First-principles data

Calculations on the (11-20) facet of SnCuY3S7 (space group P63) (top layer Y, then Y and 2 S) with r²SCAN yield an E − E_VBM of occupied surface states of 0.17 eV, a lowest empty surface level below the bottom of the conduction band of 0.30 eV and a direction-averaged surface stress (tensile positive) of -0.4 N/m.
With r²SCAN, we obtain for the (0 0 1) facet of Ba3Ge2B6O16 (space group P-1) (top layer O, then Ge, O, O and O) an E − E_VBM of occupied surface states of 2.33 eV and a direction-averaged surface stress (tensile positive) of 0.9 N/m.
With r²SCAN, we obtain for the (0 1 0) facet of thortveitite-type Sc2Si2O7 (top layer Sc, then 2 O) an E − E_VBM of occupied surface states of 0.42 eV and a direction-averaged surface stress (tensile positive) of 0.4 N/m.
Calculations on the (001) surface of RbLiBr2 (space group Cmcm) (ending in half a plane of Br over RbLiBr) with r²SCAN+rVV10 yield an E − E_VBM of occupied surface states of 0.60 eV and a direction-averaged surface stress (tensile positive) of -0.1 N/m.
Calculations on the (1 0 0) facet of ZrGe2O6 (space group C2/c) (top layer O, then Ge, O and O) with r²SCAN yield an E − E_VBM of occupied surface states of 0.20 eV and a direction-averaged surface stress (tensile positive) of -0.6 N/m.
Calculations on the (2 1 1) facet of CsSH (space group I4/m) (top layer H, then Cs2S2, H and H) with r²SCAN+rVV10 yield an E − E_VBM of occupied surface states of 0.16 eV and a direction-averaged surface stress (tensile positive) of 0.2 N/m.
With r²SCAN, we obtain for the (1 0 0) facet of CaLi2GeO4 (space group I-42m) (top layer 2 O, then Li2CaGe) an E − E_VBM of occupied surface states of 0.70 eV, a lowest empty surface level below the bottom of the conduction band of 0.18 eV and a direction-averaged surface stress (tensile positive) of 0.4 N/m.
Calculations on the (011) surface of BaGeO3 (space group P212121) (ending in BaO over O) with r²SCAN yield an E − E_VBM of occupied surface states of 0.63 eV, a lowest empty surface level below the bottom of the conduction band of 0.13 eV and a direction-averaged surface stress (tensile positive) of 0.0 N/m.
With r²SCAN+U, we obtain for the (1 1 0) facet of clinopyroxene NaGe2VO6 (top layer O, then VO) an E − E_VBM of occupied surface states of 0.53 eV and a direction-averaged surface stress (tensile positive) of 0.9 N/m.
Calculations on the (1 1 2) facet of Mg2BaF6 (space group P4/mmm) (top layer Mg, then 2 F) with r²SCAN yield an E − E_VBM of occupied surface states of 0.74 eV, a lowest empty surface level below the bottom of the conduction band of 0.41 eV and a direction-averaged surface stress (tensile positive) of -0.6 N/m.
Calculations on the (21-34) surface of La3MoO6 (space group R-3) (ending in LaO over LaO and O) with r²SCAN+U yield an E − E_VBM of occupied surface states of 0.52 eV, a lowest empty surface level below the bottom of the conduction band of 1.03 eV and a direction-averaged surface stress (tensile positive) of 0.1 N/m.
Calculations on the (001) surface of Pr2SiO4(CN2) (space group P-1) (ending in ON over Pr) with r²SCAN (remark: 4f levels left out) yield an E − E_VBM of occupied surface states of 0.15 eV and a direction-averaged surface stress (tensile positive) of 0.9 N/m.
With r²SCAN, we obtain for the (110) surface of rutile MgF2 (space group P42/mnm) (ending in F over Mg2F2) an E − E_VBM of occupied surface states of 0.98 eV, a lowest empty surface level below the bottom of the conduction band of 0.12 eV and a direction-averaged surface stress (tensile positive) of 0.5 N/m.
Calculations on the (2 1 1) facet of Zr2La2O7 (space group Fd-3m) (top layer half a plane of LaZr, then 2 O) with r²SCAN yield an E − E_VBM of occupied surface states of 0.78 eV, a lowest empty surface level below the bottom of the conduction band of 1.39 eV and a direction-averaged surface stress (tensile positive) of 0.3 N/m.
Calculations on the (0 1 0) facet of Sr2GeSe2S2 (space group Ama2) (top layer S, then 2 Se, Ge, Sr, S and 2 Sr) with r²SCAN+rVV10 yield an E − E_VBM of occupied surface states of 1.59 eV and a direction-averaged surface stress (tensile positive) of 0.4 N/m.
Calculations on the (1 0 1) facet of zircon-type ThGeO4 (top layer Th, then 2 O) with r²SCAN yield an E − E_VBM of occupied surface states of 0.36 eV, a lowest empty surface level below the bottom of the conduction band of 0.23 eV and a direction-averaged surface stress (tensile positive) of 0.8 N/m.